At the rev-vdW-DF2 level, the reaction Mo(CH3C(CH2)(CH3)N)((CH3)3CN)* → Mo((CH3)3CN)* + CH3C(CH2)(CH3)N* on Mo(321) shows a Mo-N distance in the transition state (breaking bond) of 2.49 Å, a magnitude of the transition state's imaginary frequency (rigid slab) of 75 cm-1, a net Bader charge on the adsorbate in the transition state of -1.87 e and a zero-point correction to the forward barrier of -0.05 eV.

At the rev-vdW-DF2 level, the reaction Mo(N(CH3)2)3(NH3)* → Mo(N(CH3)2)2(NH3)* + N(CH3)2* on Mo/N-terminated β-Mo2N(001) shows a Mo-N distance in the transition state (breaking bond) of 2.66 Å, a magnitude of the transition state's imaginary frequency (rigid slab) of 63 cm-1, a net Bader charge on the adsorbate in the transition state of -0.71 e and a zero-point correction to the forward barrier of -0.06 eV.

According to rev-vdW-DF2, the reaction Mo((CH3)3CN)2(N(CH3)2)2* + H* → Mo((CH3)3CN)2(N(CH3)2)* + HN(CH3)2* on Si-terminated tetragonal MoSi2(112) (remark: the barrier may be far too high, as the path may not begin at the reactant's lowest pose) has a Mo-N distance in the transition state (breaking bond) of 3.65 Å, a N-H distance in the transition state (forming bond) of 1.45 Å, a magnitude of the transition state's imaginary frequency (rigid slab) of 1053 cm-1, a net Bader charge on the adsorbate in the transition state of -0.90 e and a zero-point correction to the forward barrier of -0.10 eV.